DFT results

Hf3VO8 (Pm) by MS1 → calculated bandgap 0.94 eV
Ga1 Hf4 N2 Ni1 (P6̄m2) by optB88-vdW → electronic DOS in a window of about ±0.2 eV centered on the Fermi energy 0.623 states/eV per atom